A Ga-for-Mg substitution in anti-bixbyite magnesium nitride (site fraction 1/24) was studied in r²SCAN, where its unit-cell edge length a equals 9.932 Å, its average distance from the dopant site to its 4 nearest neighbors equals 2.052 Å and its change in cell volume per atom equals 0.452 %.

tetragonal Ti₄NbAl₁₁ in No. 99 was studied in DFT-LDA, where its density of electronic states g(E) within roughly 0.4 eV on either side of the Fermi level equals 0.444 states/eV per atom.

A Sn-for-Ga substitution in a sheet of GaAlSe₃ (site fraction 1/6) was studied in GGA-PBEsol, where its cell spin magnetic moment equals 1 μB and its largest atomic spin magnetic moment equals 0.119 μB.

RuAl2 in Fddd was studied in MACE-MPA-0 (machine-learned potential), where its E_f equals -0.7 eV atom⁻¹.

Within mBEEF, the (101) surface of Hf3Zn2In in P4/mmm (11.7 Å film) is found to have a calculated energy band gap of 0.0 eV.

A slab model of the (101̄0) surface of Be₂Re (thickness ~11 Å, Zn replacing the outermost Be atoms) was studied in GGA-PBEsol, where its mean NN distance equals 2.271 Å, its thickness between the outermost atoms equals 11.08 Å and its separation between a replacement atom and the closest atom in the rest of the thin film equals 2.484 Å.

Within MS0, a neutral Pd-on-Hf antisite in trigonal Hf₃PdNiAuAl₃ in No. 143 (27-atom simulation cell, with respect to the elemental phases) (remark: doubtful: it includes the strain energy of another functional's geometry) is found to have a defect formation energy of 0.9 eV.

N substituting for C in Zr4RuAlC2 in P-6m2 (1 in 8) was studied in r2SCAN+SOC, where its density of electronic states g(E) within roughly 0.4 eV on either side of the Fermi level equals 0.509 states/eV per atom.

Within r²SCAN, tetragonal CrPd₄Au₄ in No. 139 (remark: not the ground state) is found to have a magnetization M of 0.4 Bohr magnetons per atom.

Within HSE, Sc6S5 in C2/m is found to have a density of electronic states g(E) within roughly 0.4 eV on either side of the Fermi level of 0.402 states/eV per atom.

rhombohedral Sr₂TlSbO₆ in No. 148 was studied in HSE, where its calculated max. energy gap near E_F equals 2.409 eV and its calculated energy gap between occupied and unoccupied states equals 2.409 eV.

Within vdW-DF3-opt1, the (110) surface of Zr4Al in I4/m (9.9 Å film) is found to have a calculated energy band gap of 0.0 eV.

Sr2CaMgCu4P4 in C2/m was studied in PET-OMAD-S (machine-learned potential), where its incompressibility equals 75 GPa.

tetragonal TaNi₄P₂(001) surface in No. 136 (film thickness 7.0 Å) was studied in r²SCAN, where its work function φ equals 4.8 eV.

orthorhombic Rh₃Ga(100) surface in No. 59 (film thickness 4.4 Å) was studied in r²SCAN, where its work function φ equals 4.8 eV.

A free-standing 2D crystal of 1T-tantalum carbosulfide (3L) was studied in r2SCAN+rVV10, where its energy of cleavage equals 0.4 J/m^2.